r2SCAN+rVV10//rev-vdW-DF2 predicts that the Ru adatom on C/Ru(0001) at a precoverage of 3.9 C per nm² (1.02 nm² surface supercell) (remark: the same calculation in rev-vdW-DF2 missed its lab check on clean surfaces; the search may have missed a lower arrangement of the layer) has a formation energy referenced to solid Ru of 1.64 eV and a ΔE_ads relative to the clean surface (positive = weaker adsorption) of 0.26 eV.
r2SCAN+rVV10//rev-vdW-DF2 predicts that the CH2 adsorbate on the mixed molybdenum/nitrogen termination of beta-Mo2N(001) (remark: the same calculation in rev-vdW-DF2 missed its lab check) has a formation energy ΔE_f with respect to gaseous CH4 and H2 of 0.49 eV.